DFT results

1. hydroxylated α-Al2O3(0001) (15.3 bridging OH/nm²), C atom (in a molecule with no bond to the surface; bonded to 3 H and C; one of 2 alike) of intact adsorbed iPrOH, at a coverage of 0.73/nm²: HSE06 ΔSCF on r2SCAN+rVV10 geometries (remark: not checked against measurements) C 1s chemical shift with respect to C bonded to 3 H and C in isopropyl alcohol vapor, averaged over 2 atoms -1.03 eV